Simulation summary

BiRuFe2O6 [R3, No. 146]
functional: AM05
formation energy: -1.07 eV per atom

Ga3AlN3P [P3m1, No. 156]
functional: LDA
formation energy: -0.62 eV per atom